Calculated properties

formula; symmetry; system; functional; result
wurtzite AlN; P6₃mc, No. 186; (Ti_Al + Hᵢ) complex, charge 0, atom: N with 3 Al at 1.87 to 1.92 Å and 1 Ti at 1.94 Å, 1.9 Å from the defect; DFT (r2SCAN); "ground-state q_Bader(N) -2.13 e; change in N Bader charge relative to the perfect crystal 0.27 e"
β-N₄Si₃; -; point defect Se_N, charge state -3, at the N site coordinated by 3 Si at 1.73–1.74 Å; DFT (r2SCAN); "Bader charge on a single N atom at 3.3 Å from the defect centre, the higher of 2 distinct values there -2.27 e; N Bader charge averaged over 2 atoms located 3.5 Å from the center of the defect -2.29 e; N Bader charge averaged over 2 atoms located 3.6 Å from the center of the defect -2.31 e; Si Bader charge (one atom, 3.9 Å from the defect center) 3.05 e; N Bader charge (one atom, 4.1 Å from the defect center) -2.32 e"